With HSE06-D3(BJ)//r2SCAN+rVV10, we obtain for the etch step (*Si)2(*SiH)SiH + H(g) → (*Si)(*SiH)SiH2 + *Si• (H• breaking the Si-Si back bond; biaxially strained by +2%) on (2×1)-reconstructed Si(100) surface with each dimer atom capped by a single H (1.23 nm² slab model) (remark: its k-points omit Γ, so the gap may be too wide) a calculated energy gap E$_{g}$ of the thin slab with its surface states prior to the reaction of 2.08 eV, a HOMO level of the slab before the etch step (E$_{vac}$ = 0) of -5.67 eV, a slab LUMO energy vs. vacuum before the reaction step of -3.59 eV and a calculated E$_{gap}$ (thin slab, incl. surface states, products adsorbed) of 1.31 eV.
With PBEsol on HSE06 geometries, we obtain for the S$_{\mathrm{O}}$-V$_{\mathrm{O}}$ complex in alpha-quartz silica (P3$_{2}$21, No. 154) (charge -1, spin 1/2, about C1 symmetry, nucleus: S with 2 Si at 2.07 to 2.15 Å, part of the defect, 2.15 Å from the atom with the most spin) (remark: a lower, rearranged state exists) a ³³S NQCC of -19.9 MHz and a spin density integrated over the atom's Voronoi cell of 0.035 electrons.